First-principles data

1. wurtzite GaN with Mg on 25% of the cation sites and Si on 25% of the cation sites, stress-free, one quasi-random Ga24Mg12Si12N48 cell: HSE (remark: not checked against measurements) longitudinal sound speed along c at open circuit 8.79 km/s
2. w-Al0.75Sc0.25N with Be at 18.8% of the metal sites and charge-balancing vacancies at 6.25% of the N sites, stress-free, Al27Sc12Be9N45 SQS supercell, one configuration: GGA-PBEsol longitudinal sound speed along c at open circuit 8.21 km/s
3. w-GaN:Nd with Nd at 16.7% of cation sites, stress-free, Ga40Nd8N48 SQS supercell, one configuration: r²SCAN+rVV10 (remark: not checked against measurements) longitudinal sound speed along c at open circuit 6.86 km/s
4. wurtzite Al0.75Sc0.25N with Gd on 16.7% of the cation sites, stress-free, one quasi-random Al28Sc12Gd8N48 cell: r²SCAN+rVV10 longitudinal sound speed along c at open circuit 7.41 km/s
5. wurtzite GaN with Mg on 8.33% of the cation sites and Zr on 8.33% of the cation sites, stress-free, one quasi-random Ga40Mg4Zr4N48 cell: LDA (remark: not checked against measurements) longitudinal sound speed along c at open circuit 7.57 km/s
6. Mg and Ti co-doped wurtzite AlN (8.33% and 8.33% of cation sites, respectively), (0001) layer biaxially strained by -2%, one Al40Mg4Ti4N48 quasirandom cell, no configurational averaging: GGA-PBEsol (remark: not checked against measurements) longitudinal sound speed along c at open circuit 10.37 km/s
7. AlN (wurtzite), (0001) film, biaxial in-plane strain of -2%: LDA (remark: not checked against measurements) longitudinal sound speed along c at open circuit 11.48 km/s
8. Li and Ti co-doped wurtzite AlN (2.08% and 4.17% of cation sites, respectively), stress-free, Al45Ti2LiN48 SQS supercell, one configuration: GGA-PBEsol longitudinal sound speed along c at open circuit 10.35 km/s